Simulation summary

Nb2N (niobium nitride) [P-31m, no. 162], Pt diffusing interstitially
functional: r2SCAN
Bader charge of Pt (in the lowest state): -1.19 e
magnetic moment of Pt (in the lowest state): 0 μB
relaxation volume (in the lowest state): 18.3 Å³
shortest Pt-Nb distance (in the lowest state): 2.45 Å
shortest Pt-N distance (in the lowest state): 2.66 Å

V2N (vanadium nitride) [P-31m, no. 162], Pt diffusion via vacancies, on the V sublattice, in a pair with one V vacancy
functional: r2SCAN
Bader charge of Pt (in the lowest state): -0.76 e
magnetic moment of Pt (in the lowest state): 0 μB
relaxation volume (in the lowest state): 0.1 Å³
shortest Pt-N distance (in the lowest state): 2.10 Å
shortest Pt-V distance (in the lowest state): 2.63 Å

IrSi (iridium silicide) [Pnma, no. 62], additional atom of platinum, kick-out configuration on an Ir site
functional: r2SCAN
Bader charge of Pt: -0.76 e
magnetic moment of Pt: 0 μB
relaxation volume: 20.6 Å³
shortest Pt-Si distance: 2.43 Å
shortest Pt-Ir distance: 2.77 Å

NbSi2 (niobium silicide) [P6_222, no. 180], Pt diffusion via vacancies, substitutional on the Si site, paired with V_Si
functional: r2SCAN
Bader charge of Pt (at the transition state): -1.38 e
magnetic moment of Pt (at the transition state): 0 μB
relaxation volume (at the transition state): 6.0 Å³
shortest Pt-Si distance (at the transition state): 2.47 Å
shortest Pt-Nb distance (at the transition state): 2.68 Å

Mo3Al [Pm-3n], Pt on Al's site
functional: r2SCAN
Bader charge of Pt: -1.42 e
magnetic moment of Pt: 0 μB
relaxation volume: 2.1 Å³
shortest Pt-Mo distance: 2.78 Å

Pt substituting for Ni in amorphous Ni55W45, unweighted average over sites
functional: r2SCAN
remark: a learned potential made the glass
Bader charge of Pt: -1.05 e
Bader volume of Pt: 17.2 Å³
magnetic moment of Pt: 0 μB
distance from Pt to its nearest atom: 2.44 Å

TiB2 [P6/mmm], Pt migration by the interstitial mechanism
functional: r2SCAN
Bader charge of Pt (in the lowest state): -1.65 e
magnetic moment of Pt (in the lowest state): 0 μB
relaxation volume (in the lowest state): 26.7 Å³
shortest Pt-B distance (in the lowest state): 1.98 Å
shortest Pt-Ti distance (in the lowest state): 2.49 Å

Ta4N3 (tantalum nitride) [I4/mmm, no. 139], Pt diffusing interstitially, rock-salt (B1) derivative with ordered vacancies
functional: r2SCAN
Bader charge of Pt (at the transition state): -1.37 e
magnetic moment of Pt (at the transition state): 0 μB
relaxation volume (at the transition state): 24.3 Å³
shortest Pt-Ta distance (at the transition state): 2.28 Å
shortest Pt-N distance (at the transition state): 2.48 Å